Calculated properties

Task: estimate the RPA+rSE@PBEsol//r2SCAN+rVV10 result for MeOH adsorbed on α-quartz SiO2(0001) with 9.7 geminal silanols per nm² (molecularly adsorbed at 0.70 per nm²) (remark: the same calculation in CCSD(T)-corrected RPA+rSE missed its lab check).
Answer: adsorption energy, defined as E(adsorbate/surface) − E(surface) − E(free adsorbate) -0.59 eV

Q: What does RPBE-D3//r2SCAN+rVV10 give for iPrOH adsorbed on fluorinated α-Al2O3(0001), with 15.3 bridging F per nm² (molecularly adsorbed at 0.73 per nm²) (remark: not checked against measurements)?
A: The adsorption energy, defined as E(adsorbate/surface) − E(surface) − E(free adsorbate) is -0.28 eV.

Task: estimate the r2SCAN+rVV10//rev-vdW-DF2 result for adsorbed cyclo-C(CH2CH3)CH2CH2CH2CH2CH on the (110) surface of molybdenum (remark: the same calculation in rev-vdW-DF2 missed its lab check).
Answer: energy of adsorption (negative = exothermic) -1.86 eV and formation energy referenced to gas-phase CH4 and H2 5.33 eV

Task: estimate the RPBE-D3//r2SCAN+rVV10 result for atomic N on NH2/NH3-covered GaN(0001) (NH2 on 75% and NH3 on 25% of top Ga atoms) (0.95 adsorbates per nm²) (remark: not checked against measurements; the slab has an unscreened polarization field; at best metastable, as a reacted form is lower in r2SCAN+rVV10).
Answer: adsorption energy, defined as E(adsorbate/surface) − E(surface) − E(free adsorbate) -0.11 eV and adsorption energy relative to ½ N2 4.95 eV

Q: What does rev-vdW-DF2 give for SiMe3(OMe) adsorbed on W(110), with half a layer of O in threefold hollows (2×1) (coverage 0.88 per nm², intact) (remark: not checked against measurements; at best metastable, as a reacted form is lower in r2SCAN+rVV10)?
A: The adsorption energy, defined as E(adsorbate/surface) − E(surface) − E(free adsorbate) is -0.67 eV.

Task: estimate the ωB97M-V//r2SCAN+rVV10 result for Co(CO)3(NO) adsorbate on a fluorinated m-HfO2(-111) slab, 18.3 F atoms/nm² (molecularly adsorbed at 0.76 per nm²) (remark: not checked against measurements; the surface is metastable, as it has a lower form).
Answer: adsorption energy, defined as E(adsorbate/surface) − E(surface) − E(free adsorbate) -0.60 eV

Task: estimate the rev-vdW-DF2 result for adsorbed CH3CHCH2 on the Si-terminated (011) facet of PtSi (axes chosen so that b < a < c) (remark: this method missed its lab check).
Answer: energy of adsorption (negative = exothermic) -1.72 eV and formation energy referenced to gas-phase CH4 and H2 1.11 eV

Q: What does HSE06-D3//r2SCAN+rVV10 give for Pt(MeCp)Me3 adsorbed on β-Si3N4(0001) with 6.0 F and 6.0 NH per nm² (molecularly adsorbed at 0.67 per nm²) (remark: not checked against measurements)?
A: The adsorption energy, defined as E(adsorbate/surface) − E(surface) − E(free adsorbate) is -0.67 eV.

Q: What does r2SCAN+rVV10//rev-vdW-DF2 give for SiH3I adsorbed on the Si/Ti termination of Ti5Si3(0001) (remark: the same calculation in rev-vdW-DF2 missed its lab check; run without spin, with rev-vdW-DF2's change with spin added; the program warned about an electronic state; an adsorbate has partly split)?
A: The energy of adsorption (negative = exothermic) is -3.00 eV and the formation energy E_f with respect to gaseous SiH4, HI and H2 is -3.69 eV.

Task: estimate the optB88-vdW//rev-vdW-DF2 result for SiH2I2 on the Ru/Si-terminated CsCl-type RuSi(110) surface (remark: the same calculation in rev-vdW-DF2 missed its lab check).
Answer: energy of adsorption (negative = exothermic) -1.72 eV and formation energy E_f with respect to gaseous HI, SiH4 and H2 -3.09 eV

Q: What does vdW-DF2 give for atomic O/Cu(100), clean surface (0.99 adsorbates per nm²) (remark: the same calculation in r2SCAN+rVV10 missed its lab check)?
A: The adsorption energy, defined as E(adsorbate/surface) − E(surface) − E(free adsorbate) is -4.59 eV and the adsorption energy relative to ½ O2 is -1.89 eV.

Q: What does RPA@PBEsol//r2SCAN+rVV10 give for atomic O adsorbed on hydroxylated anatase TiO2(001), with 4.7 terminal OH per nm² (0.78 adsorbates per nm²) (remark: not checked against measurements; the real surface's reconstruction is left out; a bond of the surface opens)?
A: The adsorption energy, defined as E(adsorbate/surface) − E(surface) − E(free adsorbate) is -1.64 eV.